Within GGA-PBE, Ba2Ru2N3F3 (Fmm2, orthorhombic) (-0.8% uniaxial strain parallel to [100]) is found to have an average volume per atom of 19.5 A^3/atom. TmCo4C4 (P4_2/n, tetragonal) was studied in GGA-PBE, where its average volume per atom equals 9.8 A^3/atom.